Ga at the coincidence-site interface joining Mo(110) to TiN(001), A = 0.84 nm² per solute, coincidence lattice of 12:10 surface meshes, azimuthal rotation 26.2°, TiN strained by -1.9% and -4.1% by PBEsol (remark: the same calculation in r2SCAN missed its lab check; an idealized interface, with no sites tried inside the TiN; the fracture surfaces are metastable) → Rice-Wang change in work of separation per solute atom, solute on the TiN fracture surface (negative if embrittling) 1.86 eV
amorphous Ga-Zn mixed oxide with a molar Ga-to-Zn ratio of 2:1, O atom (bonded to 2 Ga and 1 Zn; 2.46 Å from the defect) at interstitial H (charge +1; as a hydroxyl; nearest metals Ga at 2.3 Å, Zn at 2.4 Å, Ga at 2.5 Å, Ga at 2.5 Å and Zn at 2.6 Å) by r2SCAN (remark: such values missed their lab check; a learned potential made the glass) → ¹⁷O C_Q 5.39 MHz, asymmetry parameter of the nuclear quadrupole interaction 0.46
α-cristobalite SiO₂(101) with a single-silanol density of 4.9 nm⁻², band of the torsion of OH bonded to Si (mixed with the bend of OH bonded to Hf and Zr; one mode per cell) at the reacting site after the step Zr-O-H* + HfCl4 → Zr-O-HfCl3* + HCl (earlier: ZrCl4 binds at O-H and loses Cl as HCl, then H2O replaces the grafted group's Cl with OH, releasing HCl (three times)), 1.6 nm² surface cell by r2SCAN+rVV10 (remark: not checked against measurements; the product may have lower forms; less sure, as it couples to atoms that were held) → out-of-plane IR intensity per cell 2.3 km/mol
gaseous (SiH2O)3, name: cyclotrisiloxane by G0W0@ωB97X-D3(BJ)//ωB97X-D3(BJ) → binding energy of occupied level 7, counted from the highest, with levels of like energy grouped 15.8 eV, binding energy of occupied level 8, counted from the highest, with levels of like energy grouped 16.2 eV, binding energy of occupied level 9, counted from the highest, with levels of like energy grouped 16.9 eV, binding energy of occupied level 10, counted from the highest, with levels of like energy grouped 19.8 eV
β-ZrF4(100) with one added ZrF4 unit, reaction Zr* + 4 F* + 4 NH3(g) → Zr(NH2)4(g) + 4 HF(g) at the added Zr atom (originally bonded to 6 F), 1.54 nm² cell by HSE06-D3(BJ)//r2SCAN+rVV10 (remark: r2SCAN+rVV10 missed its lab check on which materials etch) → overall reaction energy per removed atom 6.61 eV
single Co adatom on one layer of pseudomorphic Pt on Ir(111) by RPBE (remark: not checked against measurements; the added element's arrangement is assumed) → activation energy for adatom hopping along the easiest direction 0.116 eV
clean Ru(0001) surface, surface Ru atom (bonded to H and 9 Ru; level with the adsorbate-free surface's top heavy atom; one of 4 alike) beside intact adsorbed Hf(NEt2)4, adsorbed at a surface density of 0.63 × 10¹⁴ per cm² by PBEsol ΔSCF on r2SCAN+rVV10 geometries (remark: its lab check passed, but had no case like this) → Ru 3d5/2 binding energy (referenced to the Fermi level, calibrated to one measured line) 279.70 eV, ΔEB(Ru 3d5/2) relative to the substrate line -0.29 eV
amorphous In-Zn oxide (In:Zn = 1:2), O atom (bonded to 2 In and 2 Zn; 2.71 Å from the defect) at an O vacancy holding one H (charge -1; as H on metal; the missing O was bonded to 5 Zn; nearest metals Zn at 1.8 Å, Zn at 1.9 Å, Zn at 2.1 Å, Zn at 2.2 Å and Zn at 2.3 Å) by LAK on r2SCAN geometries (remark: such values missed their lab check; a learned potential made the glass; it may ionize in a larger cell; metals trap two of the electrons, and in HSE06 such forms are almost never as stable as charge +1) → ¹⁷O C_Q 3.28 MHz
atomic I on Al–Sc-terminated Al₃Sc(111) in the presence of 6.0 preadsorbed I per nm², supercell area of 1.16 nm² by rev-vdW-DF2 → Bader charge on the adsorbate (net) -0.64 e, work-function difference between the surface with and without the adsorbate -0.20 eV, highest unscaled harmonic adsorbate frequency ω_max 102 cm-1
wurtzite AlN [P6₃mc, hexagonal], Ca_{Al}–C_{N} complex, charge -1, spin 1/2, about C3v symmetry, nucleus: Al with 4 N at 1.90 to 1.93 Å, 2.67 Å from the atom with the most spin by HSE06 (remark: the isotropic part lacks core polarization) → a_iso(²⁷Al) -12.5 MHz, ²⁷Al dipolar hyperfine coupling b (A∥ = a_iso + 2b) 1.05 MHz
otherwise Cl-terminated Ge(001)-(2×1), reaction F* + H* → HF(g) (recombinative desorption) at the two atoms of one dimer (Ge-F and Ge-H), 2.56 nm² supercell by HSE06-D3(BJ)//r2SCAN+rVV10 with a ωB97M-V cluster correction (remark: r2SCAN+rVV10 missed its lab check on barriers) → energy barrier 1.90 eV, backward barrier from the adsorbed products 0.93 eV
ZnInGaO₄ [R3m, rhombohedral], point defect Be_{Ga}, ordered structure, charge state +1, phonon-carrier scattering neglected, directionally averaged by HSE06 (partly with r2SCAN force constants) + T-matrix and Boltzmann transport (remark: the same calculation in r2SCAN missed its lab check on dopants that give free carriers; the defect's scattering is probably a little low; the real, disordered material conducts heat much less well) → phononic thermal conductivity at 300 K with 1 × 10¹⁷ defects per cubic centimeter 24.6 W/m·K, 300 K lattice thermal conductivity at a defect density of 1E18 cm-3 24.5 W/m·K, phonon thermal conductivity at 300 K and a defect density of 1 × 10¹⁹ cm⁻³ 23.4 W/m·K, kph (300 K, defect conc. 1e20 cm⁻³) 18.4 W/m·K, lattice thermal conductivity (LTC) with 1 × 10^21 defects/cm^3 at T = 300 K 10.6 W/m·K
bilayer of α-In2Se3-type In2S3 (fourfold side up) on α-In2Se3-type In2S3 (fourfold side down) midway between AbBcA BaCcB and AbBcA CbAaC stacking, biaxial strain of +4%, stacking sequence read from the bottom up, capital letters denote anions by r2SCAN+rVV10 (remark: not checked against measurements) → energy referenced to the AbBcA BaCcB stacking order 30.05 meV per unit cell, interlayer separation measured between the facing planes of atoms 3.051 Å
the aqueous cleavage of the Ge-O bond of Ge(OH)3-OGe(OH)3 (a cluster model of GeO2) by OH⁻, 1 further explicit water, etchant at 1 mol/L, associative path by PBE0-D3(BJ)/SMD//B3LYP-D4 (remark: this method missed its lab check; the change with temperature is unreliable; with so few waters the barrier may be far off) → log₁₀(k_TST/s⁻¹) per bond (80 °C, [etchant] = 1 M) 8.0
isolated slab with 6 metal-atom layers built from bulk antipolar Pbca HfO₂ in the (010) orientation, Miller indices referred to a 10.0 × 5.2 × 5.0 Å cell, under +3% biaxial strain, clean surfaces by r2SCAN on r2SCAN+rVV10 geometries (remark: not checked against measurements; it may have no barrier to the lower form; only metastable) → surface energy per unit area (mean of both faces, relative to the equally strained crystal) 1.58 J/m², energy with respect to strain-free monoclinic bulk (P21/c) 550.0 meV per cation, absolute difference in E_vac between the top and bottom surfaces 0.00 eV
amorphous In-Zn mixed oxide with a molar In-to-Zn ratio of 1:3, O atom (of a hydroxyl; neighbours Zn at 2.09 Å (which has 4 O), In at 2.19 Å (6 O), In at 2.34 Å (6 O); H at 0.986 Å; 0.99 Å from the defect) at interstitial H (charge +1; as a hydroxyl; nearest metals Zn at 2.4 Å, Zn at 2.4 Å, Zn at 2.6 Å, In at 2.6 Å and In at 2.9 Å) by HSE06 ΔSCF on r2SCAN geometries (remark: a learned potential made the glass; without the cell's charged background, about 0.2 eV higher per unit of positive charge) → oxygen 1s core-level binding energy minus its mean value in the film without defects 1.90 eV
bare Pt(111), surface Pt atom (bonded to 9 Pt, and to F of the adsorbate; level with the adsorbate-free surface's top heavy atom) beside the adsorbed product of the step MoF6 → MoF5* + F*, coverage 0.94 per nm² by r2SCAN+rVV10 (remark: the program warned about the relaxation's electronic state; the product may have lower forms) → shortest Pt–Pt bond length 2.78 Å, largest bond length d(Pt–Pt) 2.83 Å, bond length between surface Pt and adsorbate F 1.95 Å
Al₇BN₈ [Cm, monoclinic], point defect C_{Al}, ordered compound, not a random alloy, Wyckoff site 4b, 4 × N at d_avg = 1.90 Å by DD-RSH-CAM → d_min(C–N), q = -3 1.28 Å, displacement of C from the lattice site in charge state -3 1.95 Å
added helium atom in amorphous WN, in one cell, at the most stable site, with nearby atoms N 2.33, N 2.40, N 2.44, W 2.45, N 2.48, N 2.60, N 2.63, N 2.64, W 2.93, W 2.98, W 3.07, W 3.07, W 3.12 Å away by r2SCAN (remark: a learned potential made the glass) → He Bader charge -0.04 e, estimated helium partial volume v_He 1.3 Å3, displacement of the most displaced host atom (N) 0.06 Å
Zr(NEtMe)4 adsorbed on hydroxylated bixbyite In2O3(111), with 3.4 bridging OH per nm², molecular adsorbate, areal density 0.56 nm⁻² by r2SCAN+rVV10 (remark: at best metastable, as a reacted form is lower in r2SCAN+rVV10; a bond of the surface opens) → Bader charge on the adsorbate (net, positive for electron loss) 0.12 e, vacuum-level change caused by the adsorbate -0.13 eV
the reactant complex of the gas-phase ligand exchange AlH(C2H5)(CH3) + Zn(C2H5)2 → AlH(C2H5)2 + Zn(C2H5)(CH3), singlet by ωB97M-V//ωB97X-D3(BJ) (remark: not checked against measurements) → ΔH(298 K) relative to separated reactants -90.7 kJ mol⁻¹
missing Si atom close to the HfO₂/Si(001) heterointerface, 8.5 Å into the Si from interface 2, the lower (001) face of Si against HfO2, at a site bonded to 4 Si by HSE06 (remark: one site in one model; this method missed its lab check; includes rebonding) → vertical CTL (0 → -1) referenced to the Si VBM 1.13 eV, Franck-Condon relaxation energy in charge state -1 after the vertical transition from 0 0.36 eV, vertical CTL (-1 → 0) referenced to the Si VBM 0.50 eV, Franck-Condon relaxation energy in charge state 0 after the vertical transition from -1 0.28 eV, mass-weighted atomic displacement on charge capture or emission, ΔQ (0/-1) 7.8 amu^½ Å
an extra Co atom in amorphous HfAl2O5, charge +2, Fermi level at mid-gap, mean over cells' lowest sites by r2SCAN+rVV10 on r2SCAN geometries (remark: not checked against measurements; a learned potential made the glass) → solution energy with bulk cobalt as the reference state 0.39 eV, insertion energy relative to an isolated Co atom -4.50 eV
H_i defect in amorphous In-Si oxide, cation ratio In:Si = 14:1, realization no. 2 of the 152-atom cell by r2SCAN (remark: a learned potential made the glass; the activation energy is too high, to judge by measurements on In-Ga-Zn oxides) → long-range migration enthalpy Em from the ground-state site, q = +1 1.28 eV